First-principles data

* diamond-cubic Ge, B interstitial defect (B_i): r2SCAN B–Ge nearest-neighbour bond length for charge 0 2.06 Å, B–Ge nearest-neighbour bond length for charge -1 2.00 Å
* α-GeTe (R3m), B on Te's site: r2SCAN+rVV10 B–Ge nearest-neighbour bond length for charge -3 2.24 Å, Δr(B) from the lattice site, q = -3 0.18 Å